Simulation summary

## Mo<sub>6</sub>SnSe<sub>8</sub> Chevrel phase, Sb dopant on a Sn site, 1/4 substitution
r2SCAN results
lattice parameter along the a axis: 9.626 Å
unit-cell edge length c: 11.89 Å
mean distance between the dopant and its 8 nearest neighbours: 3.105 Å
ΔV<sub>atom</sub>/V<sub>atom</sub>: -0.456 %

## CaLa<sub>2</sub>HfO<sub>6</sub> (P2<sub>1</sub>/c)
SevenNet-l3i5 (machine-learned potential) results
isotropic shear modulus μ (Hill approximation): 60.57 GPa
Young's modulus (Voigt–Reuss–Hill average): 156.7 GPa
Hill-averaged Poisson ratio: 0.294
aggregate compressional wave velocity V<sub>P</sub>: 5.571 km/s
v<sub>t</sub> (polycrystal): 3.010 km/s
Debye temperature from elastic constants: 408.1 K

## Au<sub>8</sub>In<sub>3</sub> (C2/m), neutral interstitial Ne, 33-site supercell
r2SCAN results
DOS within ~0.4 eV of E<sub>F</sub>: 0.267 states/eV per atom

## ordered Hf<sub>0.5</sub>Zr<sub>0.5</sub>Si<sub>0.5</sub>Ge<sub>0.5</sub>O<sub>4</sub> (I-4m2)
SOGGA results
average volume per atom: 11 Å3/atom

## SrCa<sub>2</sub>PbTe<sub>4</sub> (P2/m)
r2SCAN results
lattice parameter along the a axis: 7.964 Å
cell length b: 4.597 Å
unit-cell edge length c: 7.994 Å

## Pd2Si (P31m), Li substituting for Si (site 2 of 2), 1 in 9
PET-OMat-S (machine-learned potential) results
ΔE<sub>sub</sub>: 0.6 eV

## LaZnGa<sub>3</sub> (P-1), neutral La-on-Zn antisite, 30-site supercell
r2SCAN+SOC results
DOS within ~0.4 eV of E<sub>F</sub>: 0.311 states/eV per atom

## VSnSSe<sub>3</sub> (Pm)
rev-vdW-DF2 results
DOS within ~0.2 eV of E<sub>F</sub>: 0.554 states/eV per atom
electron spin polarization in an energy window around E<sub>F</sub>: 59.36 %
largest single-site spin moment (m<sub>max</sub>): 0.989 μ_B

## ordered Al<sub>0.25</sub>Ga<sub>0.75</sub>P<sub>0.5</sub>As<sub>0.5</sub> (P-1)
r2SCAN+D4 results
formation energy from the elements: -0.3 eV/atom

## ordered Cd<sub>0.5</sub>Hg<sub>0.5</sub>Te (P3m1), Tl dopant on a Hg site, 1/9 substitution
HSE06 results
largest single-site spin moment (m<sub>max</sub>): 0.087 μ_B

## Co2P2O7 (P21/c), (010) surface, 14.5 Å film
HISS results
remark: not the ground state
EA: 2.7 eV

## Y<sub>4</sub>AlS<sub>3</sub> (Cmmm), neutral missing Y atom (next to 2 Al and 4 S), 32-site supercell
HSE06 results
DOS within ~0.4 eV of E<sub>F</sub>: 0.276 states/eV per atom

## 1T-SiTe2 (P-3m1), Re substituting for Si, 1 in 9
LDA results
remark: doubtful: it includes the strain energy of another functional's geometry
ΔE<sub>sub</sub>: 0.6 eV

## TiPd<sub>2</sub>Sb (P4/mmm)
HISS results
DOS within ~0.4 eV of E<sub>F</sub>: 0.390 states/eV per atom

## NaCd2GaO4 (I-42m), neutral O interstitial, 40-atom cell, from the pure elements
optPBE-vdW results
remark: doubtful: it includes the strain energy of another functional's geometry
E<sub>f</sub>: 1.3 eV

## YNbSi(100) slab (I4/mmm), 7.9 Å thick layer
BEEF-vdW results
E<sub>vac</sub> − E<sub>F</sub>: 3.7 eV

## alpha-HoSF(100) slab, 3.7 Å thick layer
PBEsol results
average nearest-neighbour interatomic distance: 2.431 Å
z<sub>max</sub> − z<sub>min</sub> of the slab's atomic positions: 2.936 Å
shortest interatomic distance: 2.333 Å

## Ca<sub>3</sub>Mg<sub>2</sub>Ga<sub>4</sub> (C2/m), neutral missing Ca atom (11-fold site), relative to the pure elements, supercell of 27 atoms
HSE06 results
remark: doubtful: it includes the strain energy of another functional's geometry
E<sub>f</sub>: 1.7 eV

## BeHg<sub>3</sub>S<sub>4</sub> (P-43m)
r2SCAN results
lattice parameter along the a axis: 5.654 Å
mass per unit volume: 6.788 g/cm³
average nearest-neighbour interatomic distance: 2.302 Å
mean separation ⟨d⟩ between mercury and its 4 closest neighbors: 2.566 Å

## In<sub>2</sub>Al<sub>8</sub>N<sub>8</sub>SbAs (P-4)
PET-MAD-S 1.6 (machine-learned potential) results
isotropic shear modulus μ (Hill approximation): 79.71 GPa
Young's modulus (Voigt–Reuss–Hill average): 203.2 GPa
Γ-point frequency of the computational cell's topmost phonon branch: 698.9 cm⁻¹
E<sub>mix</sub> (ref. InAl<sub>4</sub>N<sub>4</sub>As and InAl<sub>4</sub>N<sub>4</sub>Sb, both I-4): 7.333 meV atom⁻¹
Hill-averaged Poisson ratio: 0.275
aggregate compressional wave velocity V<sub>P</sub>: 7.479 km/s

## ordered Mg<sub>0.5</sub>Cd<sub>0.5</sub>In<sub>2</sub>O<sub>4</sub> (R3m), neutral In interstitial, relative to the pure elements, supercell of 28 atoms
AM05 results
remark: doubtful: it includes the strain energy of another functional's geometry
E<sub>f</sub>: 4.0 eV

## WIr<sub>3</sub>, film with its surfaces parallel to the (100) planes, thickness ≈ 9 Å, indexed as {0001} in the underlying hexagonal cell, Ni substituted for the outermost Ir
HSE06 results
DOS within ~0.2 eV of E<sub>F</sub>: 0.544 states/eV per atom

## MgHf<sub>2</sub>C(11-20) slab (R-3m), 6.5 Å thick layer
r2SCAN+SOC results
E<sub>vac</sub> − E<sub>F</sub>: 3.3 eV

## Hg4BiS2Cl5 (P21), Pb substituting for Hg (site 2 of 4), 1 in 8
PBEsol results
ΔE<sub>sub</sub>: -0.6 eV